First-principles data

- tetragonal CaMgAgGaSe4 (I-4): SOGGA hole eff. mass (directional harmonic avg.) 1.934 m₀, shear modulus (VRH average) 7.94 GPa, isotropic Young's modulus in the Voigt–Reuss–Hill (VRH) scheme 22.61 GPa, frequency of the highest optical mode at Γ in the computed cell 287.5 cm-1, isotropic Poisson ratio (VRH) 0.423, longitudinal sound velocity vl (polycrystalline) 3.720 km s⁻¹
- monoclinic CaBiO2Br (P21/m): PBEsol (remark: doubtful) hole eff. mass (directional harmonic avg.) 1.816 m₀
- rhombohedral TiTa2Nb3Ge3 (R3): HSE06 formation enthalpy -0.1 eV atom⁻¹
- tetragonal Fe2IrAl3(110) (P4/mmm), 4.1 Å thick layer: HSE06 (remark: doubtful) vacuum work function 4.5 eV
- monoclinic Rb2Se5 (C2/m), neutral vacancy on the Se sublattice (4-fold site), 28-atom cell, Se-rich growth conditions: HSE06 (remark: doubtful: it includes the strain energy of another functional's geometry) energy of formation 1.4 eV
- monoclinic Na4Al2Sc2Te3Se5 (Cm): r2SCAN V/N 24 Å3/atom
- hexagonal Ni2Mo3O8 (P63mc), substitutional Au impurity at the Ni site (6-fold site), on 1 of 4 sublattice sites: LDA (remark: doubtful: the moment doesn't fit the electron count, so bands are partly filled on this k-mesh) total spin magnetic moment of the cell 5.873 Bohr magnetons, largest single-site spin moment (m_max) 1.457 Bohr magnetons
- tetragonal Ti4NbRu5(110) (P4/mmm), 4.3 Å thick layer: r2SCAN specific surface energy 2.5 J/m²
- cubic Mn3Pt (Pm-3m), substitutional Re impurity at the Mn site, on 1 of 24 sublattice sites: PBEsol+DMFT largest long-lived d-shell local moment in the paramagnetic state 2.383 Bohr magnetons, largest instantaneous d-shell magnetic moment 2.951 Bohr magnetons
- Ti2In2N (R-3m), (10-11) surface, 10.8 Å film: HSE06 near-Fermi-level density of states (DOS, window half-width ≈ 0.2 eV) 0.422 states/eV per atom
- tetragonal YCrPt6 (P4/mmm), neutral vacancy on the Pt sublattice (next to 4 Cr and 8 Pt), cell size N_atoms = 32: r2SCAN average outward movement of the atoms coordinating the defect site -0.064 Å, largest host-atom relaxation distance 0.080 Å
- Cu6Pd2Sn3 (C2/m): PET-OMat-S (machine-learned potential) shear modulus (VRH average) 21.84 GPa, isotropic Young's modulus in the Voigt–Reuss–Hill (VRH) scheme 61.41 GPa, frequency of the highest optical mode at Γ in the computed cell 186.4 cm-1, excess enthalpy over a mechanical mixture of C2/m Pd8Sn3 and C2/m Cu8Sn3 -31.71 meV per atom, isotropic Poisson ratio (VRH) 0.406, longitudinal sound velocity vl (polycrystalline) 3.841 km s⁻¹
- trigonal PbMn2Cl6(11-20) (P-31m), 9.7 Å thick layer: r2SCAN+rVV10 E_vac − E_CBM 3.7 eV
- trigonal HfSnTe4 (P3m1): r2SCAN+D3(BJ) length of lattice vector a 4.040 Å, lattice constant c 13.67 Å
- trigonal Hg3Zn5S6Se2 (P3m1), substitutional Al impurity at the Hg site (site 3 of 3), on 1 of 9 sublattice sites: HSE06 theoretical maximum gap around the Fermi energy 0.302 eV, theoretical energy gap between occupied and unoccupied states 0.000 eV
- ordered GaTe0.5S0.5, neutral vacancy on the S sublattice in a sheet, cell size N_atoms = 48: HISS (remark: doubtful) ionization potential (IP) 5.4 eV